DFT results

compound & symmetry & theory & result \\
\hline
monoclinic BaSr$_{2}$Al$_{2}$Sb$_{4}$ & C2/m & r²SCAN+rVV10 & barium electric field gradient (V$_{zz}$) 6.55 ×10²¹ V/m²; electric field gradient asymmetry η at the barium nucleus 0.26; Ba NQCC (absolute value) 37.4 MHz; maximum barium nuclear quadrupole resonance (NQR) frequency 18.9 MHz; strontium electric field gradient (V$_{zz}$) 1.85 ×10²¹ V/m²; electric field gradient asymmetry η at the strontium nucleus 0.38 \\
tetragonal Cu$_{2}$FeGeTe$_{4}$ & I$\bar{4}$2m & r²SCAN+rVV10 & germanium electric field gradient (V$_{zz}$) 0.54 ×10²¹ V/m²; electric field gradient asymmetry η at the germanium nucleus 0.26; Ge NQCC (absolute value) 2.58 MHz; maximum germanium nuclear quadrupole resonance (NQR) frequency 0.428 MHz; tellurium electric field gradient (V$_{zz}$) 42.9 ×10²¹ V/m²; electric field gradient asymmetry η at the tellurium nucleus 0.07 \\
monoclinic C$_{4}$H$_{6}$N$_{6}$O & Cc & r²SCAN+rVV10 & oxygen electric field gradient (V$_{zz}$) -12.7 ×10²¹ V/m²; electric field gradient asymmetry η at the oxygen nucleus 0.87; O NQCC (absolute value) 7.87 MHz; maximum oxygen nuclear quadrupole resonance (NQR) frequency 2.13 MHz \\
monoclinic Nb$_{2}$VW$_{2}$Mo$_{4}$ & C2/m & DFT (r2SCAN) & niobium electric field gradient (V$_{zz}$) 2.56 ×10²¹ V/m²; electric field gradient asymmetry η at the niobium nucleus 0.52; Nb NQCC (absolute value) 19.8 MHz; maximum niobium nuclear quadrupole resonance (NQR) frequency 3.22 MHz; vanadium electric field gradient (V$_{zz}$) 0.54 ×10²¹ V/m²; electric field gradient asymmetry η at the vanadium nucleus 0.84 \\